{"formula": "Sr3Ag2Fe2O5S2", "sg": "I4/mmm", "case": "neutral V_O defect (site 2 of 2), 28-atom supercell, referenced to the pure elements", "xc": "r2SCAN meta-GGA", "remark": "not the ground state", "E_f [eV]": 4.0}
{"formula": "La2PTe", "sg": "R-3m", "case": "neutral V_P defect, 28-atom supercell, referenced to the pure elements", "xc": "PET-OMAD-S (machine-learned potential)", "E_f [eV]": 3.1}
{"formula": "ordered In0.25Ga0.75P0.75As0.25", "sg": "Amm2", "case": "neutral P_In defect, 32-atom supercell, referenced to the pure elements", "xc": "DFT (PBEsol)", "E_f [eV]": 2.1}
{"formula": "intermetallic MnFe2PtNi2", "sg": "P4mm", "case": "neutral V_Fe defect (next to 4 Fe, 4 Ni and 4 Pt), 54-atom supercell, referenced to the pure elements", "xc": "MACE-MPA-0 (machine-learned potential)", "remark": "not the ground state", "E_f [eV]": 1.4}
{"formula": "calcium indium lead bromide (CaIn2PbBr6)", "sg": "R3", "case": "neutral V_Br defect (site 1 of 2), 30-atom supercell, referenced to the pure elements", "xc": "HSE06 hybrid DFT", "remark": "doubtful: it includes the strain energy of another functional's geometry", "E_f [eV]": 3.1}
{"formula": "La2Cd2PSbO2", "sg": "P4mm", "case": "neutral Cd_Sb defect, 32-atom supercell, referenced to the pure elements", "xc": "DFT (PBEsol)", "remark": "doubtful", "E_f [eV]": 1.5}
{"formula": "In3GaAl2P6", "sg": "Cm", "case": "neutral P vacancy (site 5 of 6), 36-atom cell, from the pure elements", "xc": "HSE06 hybrid DFT", "remark": "doubtful: it includes the strain energy of another functional's geometry", "E_f [eV]": 3.2}
{"formula": "intermetallic RuCu3Zn4", "sg": "P4/mmm", "case": "neutral Ru_Zn defect, 32-atom supercell, referenced to the pure elements", "xc": "MACE-MPA-0 (machine-learned potential)", "E_f [eV]": 1.0}
{"formula": "intermetallic Sr5InGa5", "sg": "P-6m2", "case": "neutral Sr_i defect, 33-atom supercell, referenced to the pure elements", "xc": "r2SCAN+SOC", "remark": "doubtful: it includes the strain energy of another functional's geometry", "E_f [eV]": 2.8}
{"formula": "intermetallic Pt5Zn6", "sg": "Immm", "case": "neutral V_Zn defect (13-fold site), Zn-rich case, periodic cell with 33 atoms", "xc": "r2SCAN meta-GGA", "E_f [eV]": 1.7}
{"formula": "Cd4Zn2Se5Te", "sg": "P3m1", "case": "neutral Cd_Zn defect (next to 4 Se), 36-atom supercell, referenced to the pure elements", "xc": "rev-vdW-DF2", "remark": "doubtful: it includes the strain energy of another functional's geometry", "E_f [eV]": 0.0}
{"formula": "MgAu6Zn5", "sg": "C2/m", "case": "neutral C interstitial, 24-atom cell, from the pure elements", "xc": "BEEF-vdW", "remark": "doubtful: it includes the strain energy of another functional's geometry", "E_f [eV]": 4.3}